Calculated properties

Compound; Symmetry; Case; Method; Result
Na2ZnSnSe4; I-42m; I-42m order with 100% unlike pairs; r2SCAN; calculated bandgap 2.0 eV
monoclinic TiWPb2O6; C2/m; -; HSE06; "DOS near EF (about ±0.2 eV) 0.328 states/eV per atom; isotropic shear modulus μ (Hill approximation) 32.90 GPa; modulus of elasticity (Hill average) 93.56 GPa; Poisson's ratio (Voigt–Reuss–Hill average) 0.422; aggregate compressional wave velocity VP 4.958 km/s; speed of sound (shear waves, polycrystal) 1.823 km/s"
As2S2Te; R3m; -; r2SCAN+D3(BJ); volume 23 Å^3/atom
B2 RuV; -; -; PET-OMat-S (machine-learned potential); bulk modulus K 227 GPa